First-principles data

Formula & Symmetry & Functional & Directional harmonic mean hole mass ⟨1/m$_{h}$*⟩⁻¹ [m_e] \\
\hline
monoclinic ordered Mg$_{0.25}$Zn$_{0.75}$Se & Pm, #6 & PBEsol+D3(BJ) & 0.318 \\